DFT results

r2SCAN predicts that interstitial Al in Ni2N in P4/mmm (remark: with one Ni atom pushed out of its site, with the framework broken) has an E_b of one added Al atom of -0.59 eV. r2SCAN gives the aluminum interstitial in Ni4B3 in C2/c, monoclinic (remark: with the framework broken) an E_b of one added Al atom of -1.78 eV. r2SCAN predicts that the aluminum interstitial in BaNb7O9 in P4/mmm, tetragonal has an E_b of one added Al atom of -1.89 eV, a voltage for inserting one aluminum atom of -0.63 V, a partial atomic volume of a single added Al atom of 12.9 Å3 and a Δμ_tot of the cell upon incorporation of a single Al atom of 0.00 μB. r2SCAN predicts that the aluminum interstitial in alpha-Si3N4 has an E_b of one added Al atom of -6.09 eV, a voltage for inserting one aluminum atom of -2.03 V, a partial atomic volume of a single added Al atom of 7.7 Å3 and a Δμ_tot of the cell upon incorporation of a single Al atom of 1 μB. r2SCAN+rVV10 predicts that the aluminum interstitial in MgCd3Te4 in Amm2, orthorhombic (remark: may include the filling of a band, with the framework broken) has an E_b of one added Al atom of -3.02 eV. r2SCAN predicts that the aluminum interstitial in ZnZr8N4 in I4/m, tetragonal (remark: with one Zn atom pushed out of its site, for that concentration alone, with the framework broken) has an E_b of one added Al atom of -0.34 eV. r2SCAN predicts that the aluminum interstitial in Ni7B3 in P63mc, hexagonal (remark: with one B atom pushed out of its site, with the framework broken) has an E_b of one added Al atom of -1.38 eV. r2SCAN gives the aluminum interstitial in MAX-phase Zr2InN an E_b of one added Al atom of -2.06 eV, a voltage for inserting one aluminum atom of -0.69 V, a partial atomic volume of a single added Al atom of 12.6 Å3 and a Δμ_tot of the cell upon incorporation of a single Al atom of 0.00 μB. r2SCAN gives interstitial Al in Zr4N3 in C2/m an E_b of one added Al atom of -3.80 eV, a voltage for inserting one aluminum atom of -1.27 V, a partial atomic volume of a single added Al atom of 17.5 Å3 and a Δμ_tot of the cell upon incorporation of a single Al atom of 0.00 μB. r2SCAN predicts that the aluminum interstitial in CoNi7Si8 in P-1, triclinic (remark: with one Ni atom pushed out of its site, sensitive to the k-mesh, with the framework broken) has an E_b of one added Al atom of -2.02 eV. r2SCAN gives the aluminum interstitial in InIr2O6 in P21/m, monoclinic (remark: may include the filling of a band) an E_b of one added Al atom of 5.01 eV and a voltage for inserting one aluminum atom of 1.67 V.